Simulation summary

Compound	System	Method	Remark	⁷¹Ga QCC (C_Q) [MHz]
non-crystalline InGaZnO4	Ga atom (bonded to 4 O; 3.88 Å from the defect) at interstitial H (charge -1; as H on metal; nearest metals Zn at 1.7 Å, Zn at 1.7 Å, Ga at 2.8 Å, Zn at 3.4 Å and Ga at 3.5 Å)	HSE06 on r2SCAN geometries	such values missed their lab check; a learned potential made the glass; usually not the lowest form at this charge; includes a lasting rearrangement of the glass	-11.7